Calculated properties

formula	space group	theory	remark	energy relative to the composition-weighted average of LiZrCu4 and LiZrAu4 in their F-43m forms [meV per atom]
LiZrCuAu3	R3m, rhombohedral	GGA-PBEsol	doubtful: the cell and its end members may not have kept one structure	-59.58